We ran PBE0-D3(BJ)//ωB97X-D3(BJ) on gaseous Mn(NH2)(CO)3 (name: amidotricarbonylmanganese) and found that its singlet–triplet electronic energy gap (ET − ES) is 0.35 eV.